1. intermetallic GdRuGa3 (Pm-3m, no. 221), (2 1 0) surface: r²SCAN+rVV10 surface energy 1.8 J/m2
2. cadmium polonide (F-43m, no. 216): r²SCAN+rVV10 (remark: without scattering by electrons) lattice thermal conductivity along a at 300 K by the Boltzmann equation in r2SCAN 2.46 W/(m K), lattice thermal conductivity along b at 300 K by the Boltzmann equation in r2SCAN 2.46 W/(m K), lattice thermal conductivity along c at 300 K by the Boltzmann equation in r2SCAN 2.46 W/(m K), mean lattice thermal conductivity with one isotope of each element at 300 K by the Boltzmann equation in r2SCAN 2.47 W/(m K), lattice thermal conductivity in its best direction at 300 K by the Boltzmann equation in r2SCAN 2.46 W/(m K)
3. Heusler Ru2FeSn, (3 3 1) surface: r2SCAN work function 4.4 eV
4. CsMgPdF5 (Imma): r²SCAN+rVV10 energy of formation -2.8 eV/atom
5. HfTi3Sn4O12 (hafnium titanium tin oxide) (I4mm, no. 107): HSE06 calculated band gap 2.5 eV
6. Ca4TeS3 (R3m), (10-17) surface: r²SCAN+rVV10 (remark: may be polar) surface energy 0.7 J/m2
7. Th5As4Se (Immm, no. 71), (1 0 5) surface: r2SCAN surface energy 0.8 J/m2
8. MoSn2 (P6222): r²SCAN+rVV10 shear modulus 79 GPa, Young's modulus 198 GPa